Computed values

Rb₄TiO₄ (P4̄2₁c, #114)
functional: hybrid DFT (HSE06)
calculated band-gap energy: 4.67 eV

LaTeBr (Pmmn)
functional: r²SCAN+D4
calculated band-gap energy: 2.29 eV